Calculated properties

Calculations on C10H10Br2CdN6O2 (space group P-1) with rVV10 (remark: without LO-TO splitting) yield a maximum zone-center phonon frequency (no LO-TO splitting) of 3417 cm^-1.
With PET-OMat-S (machine-learned potential), we obtain for Ga4InSb5 (space group #44) (remark: without LO-TO splitting) a maximum zone-center phonon frequency (no LO-TO splitting) of 206 cm^-1.
With SevenNet-l3i5 (machine-learned potential), we obtain for PRe3 (space group #82) (remark: without LO-TO splitting) a maximum zone-center phonon frequency (no LO-TO splitting) of 423 cm^-1.
Calculations on FeZn4Zr5 (space group #123) with SevenNet-l3i5 (machine-learned potential) (remark: doubtful: it relaxed to a cell whose proportions differ from the given one's by over 8%; without LO-TO splitting) yield a maximum zone-center phonon frequency (no LO-TO splitting) of 206 cm^-1.
With r²SCAN+D3(BJ), we obtain for C6H16Al2Cl4N2 (space group #2) (at 1.5 GPa) (remark: without LO-TO splitting) a maximum zone-center phonon frequency (no LO-TO splitting) of 3154 cm^-1.
With PBEsol, we obtain for NiW5 (space group #65) (remark: without LO-TO splitting) a maximum zone-center phonon frequency (no LO-TO splitting) of 218 cm^-1.
Calculations on HfPd9Si2 (space group #123) with PBEsol (remark: without LO-TO splitting) yield a maximum zone-center phonon frequency (no LO-TO splitting) of 243 cm^-1.
Calculations on CrMoV2 (space group #123) with PET-OMat-S (machine-learned potential) (remark: without LO-TO splitting) yield a maximum zone-center phonon frequency (no LO-TO splitting) of 318 cm^-1.